ordered ScP0.5As0.5 (P63/mmc), (11-20) facet, 9.4 Å thick film
functional: TASK
electronic DOS in a window of about ±0.2 eV centered on the Fermi energy: 0.105 states/eV per atom

CoPd, (0001)-oriented slab, film thickness ~8 Å, {111}-oriented with respect to the parent cubic axes, Ag in place of the outermost Pd
functional: HSE06
electronic DOS in a window of about ±0.2 eV centered on the Fermi energy: 0.312 states/eV per atom
spin polarisation in the vicinity of the Fermi level: -27.32 %
maximum site-projected spin moment: 2.060 Bohr magnetons

Co4Ni3 (P63/m), (0001) facet, 7.9 Å thick film
functional: HSE06
electronic DOS in a window of about ±0.2 eV centered on the Fermi energy: 0.278 states/eV per atom
spin polarisation in the vicinity of the Fermi level: -2.95 %
maximum site-projected spin moment: 2.123 Bohr magnetons

TiPdIn, (10-10)-oriented slab, thickness ≈ 8 Å, Ga substituted for the outermost In
functional: optB88-vdW
electronic DOS in a window of about ±0.2 eV centered on the Fermi energy: 0.965 states/eV per atom

Ca2Pd3 (Cmce)
functional: r2SCAN
electronic DOS in a window of about ±0.2 eV centered on the Fermi energy: 0.269 states/eV per atom

Ca4Au2Ge (R-3m), (0001) facet, 16.5 Å thick film
functional: r2SCAN
remark: doubtful
electronic DOS in a window of about ±0.2 eV centered on the Fermi energy: 0.400 states/eV per atom

L10 NiFe (P4/mmm)
functional: r2SCAN+rVV10
electronic DOS in a window of about ±0.2 eV centered on the Fermi energy: 0.565 states/eV per atom
mean carrier speed at the Fermi energy: 5.534 10⁵ m/s
spin polarisation in the vicinity of the Fermi level: -54.46 %
maximum site-projected spin moment: 2.874 Bohr magnetons
experiment: Fe0.5Ni0.5 (alloy, Fm-3m): ordered moment 2.54 μB (single crystal, for Fe, 300 K, disordered, neutron scattering)

Sc4ZrRu5 (P4/mmm), (110) facet, 9.0 Å thick film
functional: r2SCAN
electronic DOS in a window of about ±0.2 eV centered on the Fermi energy: 0.882 states/eV per atom

Mn3Rh, (111)-oriented slab, thickness ≈ 8 Å, Ir substituted for the outermost Mn
functional: HSEsol
remark: doubtful
electronic DOS in a window of about ±0.2 eV centered on the Fermi energy: 0.677 states/eV per atom

Ti2TaIr, (110) film, about 9 Å thick, with Co for the outermost Ir
functional: r2SCAN
electronic DOS in a window of about ±0.2 eV centered on the Fermi energy: 0.849 states/eV per atom

RuAl6Si2 (P-62m), (10-10) surface, 11.7 Å film
functional: MS1
electronic DOS in a window of about ±0.2 eV centered on the Fermi energy: 0.205 states/eV per atom

ScPtAgIn, (110)-oriented slab, thickness ≈ 12 Å, Li substituted for the outermost Ag
functional: r2SCAN
electronic DOS in a window of about ±0.2 eV centered on the Fermi energy: 0.510 states/eV per atom